With HSE06 hybrid DFT, we obtain for HfTi2NbN4 (space group #156) a mean density of states in a window of roughly ±0.2 eV centred on EF of 0.337 states/eV per atom.
With r2SCAN+rVV10, we obtain for Pd2CuIn (space group #123) a mean density of states in a window of roughly ±0.2 eV centred on EF of 0.213 states/eV per atom and an average vF of 6.796 10⁵ m/s.
Calculations on GaAl3P3As (space group R3m) with DFT (PBEsol) yield a ΔEf of -0.49 eV atom⁻¹.
Calculations on Rb2AcYTe4 (space group #10) with r2SCAN meta-GGA yield a density of 5.063 g cm⁻³, an average nearest-neighbor distance of 3.307 Å, a cell parameter a of 8.160 Å, a length of lattice vector b of 4.701 Å, a lattice constant c of 8.944 Å and a cell angle beta (conventional cell) of 107.6 deg.